DFT results

At the DFT-PBEsol level, ZrV3Co2 (Fmm2) shows a density of states within about 0.4 eV of the Fermi level of 1.216 states/eV per atom, a shear modulus (Hill average) of 45.02 GPa, a Young's modulus (Hill average) of 125.2 GPa, a highest zone-centre vibration of the computed cell of 331.4 cm⁻¹, a Poisson's ratio (Hill average) of 0.391 and a longitudinal speed of sound in a polycrystal of 5.814 km/s.
At the DFT-HSE06 level, WTiSn2S8 (C2/m) shows a density of states within about 0.4 eV of the Fermi level of 0.304 states/eV per atom.
At the DFT-r2SCAN level, Sc6CoIr3Sn2 (I4mm) shows a density of states within about 0.4 eV of the Fermi level of 0.413 states/eV per atom, a spin polarisation near the Fermi level of 3.11 %, a shear modulus (Hill average) of 49.18 GPa, a Young's modulus (Hill average) of 127.8 GPa, a highest zone-centre vibration of the computed cell of 314.9 cm⁻¹ and a largest spin moment on one atom of 1.381 μB.
According to OFR2, Pt5In (P2/m, monoclinic) has a density of states within about 0.4 eV of the Fermi level of 0.833 states/eV per atom.
At the DFT-r2SCAN level, Ti6Nb2VZn3 (Cmmm, orthorhombic) (ε_biax = +2.4% in the (001) plane) shows a density of states within about 0.4 eV of the Fermi level of 1.276 states/eV per atom, an energy relative to the unstrained cell of 7.955 meV/atom and a mean in-plane stress, positive in tension of 3.135 GPa.
At the DFT-r2SCAN level, MgSc3FeCo (I4/mmm, tetragonal) (remark: doubtful: two programs disagree under PBEsol) shows a density of states within about 0.4 eV of the Fermi level of 0.461 states/eV per atom.
At the DFT-HSE06 level, PdTe (Cmcm) shows a density of states within about 0.4 eV of the Fermi level of 0.421 states/eV per atom.
According to WC, Cr2TiNbHf2N6 (C2, monoclinic) has a density of states within about 0.4 eV of the Fermi level of 0.423 states/eV per atom, a spin polarisation near the Fermi level of 8.36 % and a largest spin moment on one atom of 2.389 μB.
According to DFT (LDA), zinc-blende indium bismuthide has a density of states within about 0.4 eV of the Fermi level of 0.116 states/eV per atom.
According to DFT-r2SCAN, CsKBiF6 (P3m1) (remark: doubtful: the average over energy may be far from the value at the Fermi level itself, and can even change the other way) has a density of states within about 0.4 eV of the Fermi level of 0.293 states/eV per atom.
According to DFT-PBEsol, V3CN2 (Ima2, orthorhombic) has a density of states within about 0.4 eV of the Fermi level of 0.319 states/eV per atom, a shear modulus (Hill average) of 161.6 GPa, a Young's modulus (Hill average) of 410.3 GPa, a Poisson's ratio (Hill average) of 0.269, a longitudinal speed of sound in a polycrystal of 9.399 km/s and a transverse speed of sound in a polycrystal of 5.280 km/s.
According to rVV10, MoTe3S8 (R-3m) has a density of states within about 0.4 eV of the Fermi level of 0.380 states/eV per atom, a spin polarisation near the Fermi level of 1.05 %, a shear modulus (Hill average) of 16.67 GPa, a Young's modulus (Hill average) of 43.10 GPa, an elastic constant C11 of 102.1 GPa and an elastic constant C12 of 31.82 GPa.
According to DFT-r2SCAN, SrAu2Al3 (P6/mmm, hexagonal) has a density of states within about 0.4 eV of the Fermi level of 0.321 states/eV per atom and a highest zone-centre vibration of the computed cell of 361.3 cm⁻¹.
According to DFT-PBEsol, YZr4O9 (P1, triclinic) (10 GPa) has a density of states within about 0.4 eV of the Fermi level of 0.270 states/eV per atom.
At the DFT-PBEsol level, LaNiPdAs2 (F222, orthorhombic) shows a density of states within about 0.4 eV of the Fermi level of 0.457 states/eV per atom, a highest zone-centre vibration of the computed cell of 237.0 cm⁻¹ and an energy of mixing from LaNi2As2 and LaPd2As2 in the I4/mmm structure of 40.93 meV/atom.
According to DFT-PBEsol, Ba3Ti2S6 (I4/mmm, tetragonal) has a density of states within about 0.4 eV of the Fermi level of 0.622 states/eV per atom, a spin polarisation near the Fermi level of 8.16 % and a largest spin moment on one atom of 0.095 μB.
At the DFT-HSE06 level, MgZn7Si4 (P-43m) (remark: doubtful) shows a density of states within about 0.4 eV of the Fermi level of 0.153 states/eV per atom.
At the optB88-vdW level, HfMoSn2S8 (C2/m) shows a density of states within about 0.4 eV of the Fermi level of 0.464 states/eV per atom.
At the DFT-PBEsol level, Au2B (Pnnm, orthorhombic) shows a density of states within about 0.4 eV of the Fermi level of 0.330 states/eV per atom and a highest zone-centre vibration of the computed cell of 539.9 cm⁻¹.
At the LDA (VWN) level, Mn6Zn2CN (Fm-3m) shows a density of states within about 0.4 eV of the Fermi level of 1.075 states/eV per atom, a spin polarisation near the Fermi level of -24.26 % and a largest spin moment on one atom of 2.248 μB.
At the DFT (LDA) level, Pt8Co2ZnHg (I4/mmm, tetragonal) shows a density of states within about 0.4 eV of the Fermi level of 0.926 states/eV per atom, a spin polarisation near the Fermi level of -24.64 % and a largest spin moment on one atom of 1.901 μB.
At the DFT-PBEsol level, CaMgAgAu (Cm, monoclinic) shows a density of states within about 0.4 eV of the Fermi level of 0.456 states/eV per atom, a highest zone-centre vibration of the computed cell of 256.5 cm⁻¹ and an energy of mixing from CaMgAu2 and CaMgAg2 in the R-3m structure of -12.83 meV/atom.
At the DFT-r2SCAN level, NdPt2 (Fd-3m) shows a density of states within about 0.4 eV of the Fermi level of 1.587 states/eV per atom, a spin polarisation near the Fermi level of 66.18 % and a largest spin moment on one atom of 3.474 μB.
According to DFT-r2SCAN, Sc2NiAl8 (P4/mmm, tetragonal) has a density of states within about 0.4 eV of the Fermi level of 0.293 states/eV per atom.
At the DFT-HSE06 level, WIn2BiO8 (Cmmm, orthorhombic) shows a density of states within about 0.4 eV of the Fermi level of 0.095 states/eV per atom.
At the DFT-HSE06 level, L12 TiIr3 (Pm-3m) shows a density of states within about 0.4 eV of the Fermi level of 0.534 states/eV per atom.
At the DFT (LDA) level, CoGe (Pnma) (on the lattice of CoSi) shows a density of states within about 0.4 eV of the Fermi level of 0.582 states/eV per atom and a largest spin moment on one atom of 0.000 μB.
At the HSE12 level, In3Al4P4Bi3 (R3m, rhombohedral) shows a density of states within about 0.4 eV of the Fermi level of 0.182 states/eV per atom.
At the DFT-r2SCAN level, Zr4W4Al3Ga (Amm2, orthorhombic) (constrained to the Zr4Nb4Al3Ga lattice) shows a density of states within about 0.4 eV of the Fermi level of 0.511 states/eV per atom.
According to DFT-PBEsol, Co4Ni3Pt3Cu2 (I4/mmm, tetragonal) has a density of states within about 0.4 eV of the Fermi level of 1.002 states/eV per atom, a spin polarisation near the Fermi level of -52.02 %, a shear modulus (Hill average) of 99.97 GPa, a Young's modulus (Hill average) of 262.1 GPa, a highest zone-centre vibration of the computed cell of 269.8 cm⁻¹ and a largest spin moment on one atom of 1.800 μB.
According to DFT-PBEsol, La3Hf2ScGa6 (Cmmm, orthorhombic) (remark: doubtful: it relaxed to a cell whose proportions differ from the given one's by over 8%) has a density of states within about 0.4 eV of the Fermi level of 0.736 states/eV per atom, a highest zone-centre vibration of the computed cell of 220.8 cm⁻¹ and an energy of mixing from LaScGa2 and LaHfGa2 in the P4/mmm structure of 0.215 meV/atom.
According to GFN1-xTB (tight binding), Al2B5N6P (R3m, rhombohedral) (ε_biax = +3% in the (0001) plane) has a density of states within about 0.4 eV of the Fermi level of 0.035 states/eV per atom, an energy relative to the unstrained cell of 16.71 meV/atom and a mean in-plane stress, positive in tension of 10.40 GPa.